{"formula": "CrP8V", "sg": "C2", "xc": "DFT-PBE", "density of states within about 0.2 eV of the Fermi energy [states/eV per atom]": 0.307}
{"formula": "CuInNi", "sg": "P3m1", "xc": "DFT-PBE", "formation energy [eV per atom]": 0.0}
{"formula": "O2Sc2Se", "sg": "I4/mmm", "case": "at 15 GPa", "xc": "DFT-PBEsol", "directionally averaged hole effective mass (harmonic mean) [mₑ]": 0.440}
{"formula": "AsBrGa2", "sg": "R3m", "xc": "rev-vdW-DF2", "remark": "doubtful", "directionally averaged hole effective mass (harmonic mean) [mₑ]": 0.566}